GGA-PBE gives Co<sub>3</sub>NiCu<sub>2</sub> in Cm, No. 8 (+2% [010] uniaxial strain, lateral dimensions fixed) an average DOS within approximately ±0.2 eV of the Fermi level of 1.017 states/eV per atom, a spin polarisation near the Fermi level of -66.50 %, a maximum local spin moment of 1.696 μ_B, a strain energy per atom of 3.956 meV/atom and a uniaxial stress (tension positive) of 5.686 GPa.
r²SCAN predicts that TiTa<sub>4</sub>Ru<sub>5</sub> in P4/mmm, No. 123 has an average DOS within approximately ±0.2 eV of the Fermi level of 0.823 states/eV per atom.